Compound  Space group  Theory  Remark  Result
NbLuS4  I4_1/a  PET-OMAD-S (machine-learned potential)  doubtful: the cell is unstable against strain in DFT  elastic constant C11 82.42 GPa; elastic constant C12 79.55 GPa; elastic constant C13 40.27 GPa; elastic constant C33 70.60 GPa; elastic constant C44 -0.48 GPa
Al5AgTa2  P4/mmm  SevenNet-0 (machine-learned potential)  -  elastic constant C11 130.8 GPa; elastic constant C12 146.9 GPa; elastic constant C13 88.94 GPa; elastic constant C33 180.5 GPa; elastic constant C44 27.44 GPa
KCl2F  P4/mmm  PET-MAD-S 1.6+D3(BJ) (machine-learned potential)  -  elastic constant C11 40.25 GPa; elastic constant C12 14.02 GPa; elastic constant C13 6.14 GPa; elastic constant C33 103.7 GPa; elastic constant C44 -0.89 GPa
AlZrY  P4/nmm  MACE-MPA-0 (machine-learned potential)  -  elastic constant C11 71.27 GPa; elastic constant C12 71.08 GPa; elastic constant C13 51.12 GPa; elastic constant C33 108.1 GPa; elastic constant C44 26.66 GPa
AgIrS2  R3m  PBEsol  doubtful: the cell is unstable against strain in DFT  elastic constant C11 160.9 GPa; elastic constant C12 85.41 GPa; elastic constant C13 82.03 GPa; elastic constant C33 119.0 GPa; elastic constant C44 -40.95 GPa
Cu3CeBi2  P-3m1  PET-OMat-S (machine-learned potential)  -  elastic constant C11 80.29 GPa; elastic constant C12 78.92 GPa; elastic constant C13 50.54 GPa; elastic constant C33 66.09 GPa; elastic constant C44 -93.73 GPa
CaSiAs2  I-42d  LDA  doubtful: the cell is unstable against strain in DFT  elastic constant C11 133.5 GPa; elastic constant C12 51.35 GPa; elastic constant C13 36.75 GPa; elastic constant C33 43.27 GPa; elastic constant C44 15.88 GPa
PbLiSb  F-43m  vdW-DF3-opt2  doubtful: the cell is unstable against strain in DFT  elastic constant C11 36.01 GPa; elastic constant C12 29.53 GPa; elastic constant C44 -7.85 GPa
HgNaRbF6  P312  PBEsol  doubtful: two programs disagree under PBEsol  elastic constant C11 15.88 GPa; elastic constant C12 36.07 GPa
AgNiZr2  Fm-3m  PET-OMat-S (machine-learned potential)  -  elastic constant C11 118.9 GPa; elastic constant C12 119.7 GPa; elastic constant C44 25.00 GPa
Rb3PTe4  I-43m  SevenNet-l3i5 (machine-learned potential)  -  elastic constant C11 14.50 GPa; elastic constant C12 6.10 GPa; elastic constant C44 -1.29 GPa
SbInS3  R3c  MACE-MPA-0 (machine-learned potential)  -  elastic constant C11 45.77 GPa; elastic constant C12 34.91 GPa; elastic constant C13 14.14 GPa; elastic constant C33 42.00 GPa; elastic constant C44 4.44 GPa
VAgSi2  P4/mmm  PET-OMAD-S (machine-learned potential)  doubtful: the cell is unstable against strain in DFT  elastic constant C11 254.5 GPa; elastic constant C12 78.56 GPa; elastic constant C13 83.52 GPa; elastic constant C33 199.2 GPa; elastic constant C44 -73.28 GPa
KClF2  P63/mmc  PBEsol  -  elastic constant C11 24.87 GPa; elastic constant C12 13.27 GPa; elastic constant C13 15.70 GPa; elastic constant C33 30.28 GPa; elastic constant C44 -1.53 GPa
TiV5C3  R3  PBEsol  doubtful: the cell is unstable against strain in DFT  elastic constant C11 438.4 GPa; elastic constant C12 132.6 GPa; elastic constant C13 93.25 GPa; elastic constant C33 436.1 GPa; elastic constant C44 -65.02 GPa
Nb2ScLaO8  I-4  PBEsol  doubtful: the cell is unstable against strain in DFT  elastic constant C11 223.9 GPa; elastic constant C12 133.4 GPa; elastic constant C13 81.46 GPa; elastic constant C33 184.1 GPa; elastic constant C44 18.32 GPa